Simulation summary

[PBE] FeAsS [P21/c] (remark: doubtful: it includes the strain energy of another functional's geometry): ΔH_f = -0.44 eV atom⁻¹
[PBE] Bi2Se3 [Pnma], (100) surface, 11.7 Å film: surface energy γ = 0.07 J m⁻²
[PBEsol] SnSiO4 [C222_1, orthorhombic], P dopant on an O site (site 1 of 2), site fraction 1/16: net spin magnetic moment per cell = 1 Bohr magnetons, largest on-site spin moment = 0.371 Bohr magnetons
[r2SCAN] IrCu5 [C2/m, monoclinic], (100) facet, film thickness 12.5 Å: surface energy γ = 1.73 J m⁻²
[LDA] TiTaNbAl9 [Cm]: density of electronic states g(E) within roughly 0.4 eV on either side of the Fermi level = 0.267 states/eV per atom
[PBE] Na2CoSnO4 [C2/m, monoclinic] (remark: doubtful): average electron effective mass = 0.87 m₀
[AM05] GeSn3O8 [R3m, rhombohedral] (remark: doubtful: it includes the strain energy of another functional's geometry): ΔH_f = -1.26 eV atom⁻¹
[AM05] CuZnAl4 [I422, tetragonal], (100) facet, film thickness 12.4 Å: calculated band gap E_g = 0.00 eV
[rev-vdW-DF2] boron nitride (BN) [Fmm2, orthorhombic], atomically thin sheet, 3-layer stack: E_vac − E_CBM = 2.09 eV [measured: BN (cubic, F-43m): electron affinity = -0.3 eV]
[PBE0@PBE] bismuth disulfide (BiS2) [C2/m, monoclinic], (001) facet, film thickness 4.4 Å: valence band maximum below the vacuum level = 6.37 eV
[TPSS] YScTaNbO8 [P2]: V/N = 12.4 Å³/atom
[PBEsol+D3(BJ)] Ga2TeSe [P3m1, trigonal], atomically thin sheet, 1L nanosheet: cleaving energy = 0.50 J m⁻²